Mo2Ni [I4/mcm]
functional: mBEEF
remark: doubtful: it includes the strain energy of another functional's geometry
heat of formation: 0.1 eV per atom